Simulation summary

ZrCo2Ge2 (I4/mmm), (001) surface
functional: RPBE
RPBE ΔE_ads(*N): -0.51 eV

TaFeP (Pnma), (210) surface
functional: RPBE
RPBE ΔE_ads(*N): -0.93 eV

tetragonal Ba5Sn3O (100) (I4/mcm)
functional: RPBE
remark: relaxed again to a volume 8% larger than its try's
RPBE ΔE_ads(*N): 0.38 eV

monoclinic Y3RuTe2 (C2/m)
functional: RPBE
RPBE ΔE_ads(*N): -1.32 eV

Ca6Y4CoNi15GaSi3 (P-1), (100) surface
functional: RPBE
RPBE ΔE_ads(*N): -0.88 eV

orthorhombic Mn3Fe (110) (Pmmm)
functional: RPBE
remark: relaxed again into space group P4/mmm
RPBE ΔE_ads(*N): -1.14 eV

orthorhombic Th2Co2In (001) (Immm)
functional: RPBE
RPBE ΔE_ads(*N): -1.95 eV

monoclinic Mn2Co5Ir13 (001) (Cm)
functional: RPBE
RPBE ΔE_ads(*N): -0.32 eV
RPBE ΔE_ads(*O): 0.60 eV
RPBE adsorption energy difference E_ads(N) − E_ads(O): -0.92 eV

La2Ni2S (R-3m), (01-15) surface
functional: RPBE
remark: relaxed again to a volume 8% larger than its try's
RPBE ΔE_ads(*N): -0.94 eV

orthorhombic V2RuB2 (001) (Pmmn)
functional: RPBE
RPBE ΔE_ads(*N): -0.64 eV

cubic Ti2Rh6B (111) (Fm-3m)
functional: RPBE
RPBE ΔE_ads(*N): -0.15 eV
RPBE ΔE_ads(*O): -0.55 eV
RPBE adsorption energy difference E_ads(N) − E_ads(O): 0.40 eV

La2NiCu2 (C2/m), (20-1) surface
functional: RPBE
RPBE ΔE_ads(*N): -1.03 eV